Computed values

Task: estimate the r2SCAN+D4 result for a Sb dopant on a Se site (Sb_Se) in MgIn2Se4 (P-42m, no. 111) (1 out of 16).
Answer: net magnetic moment of the simulation cell (spin only) 1 μ_B and max. atomic spin moment ms 0.405 μ_B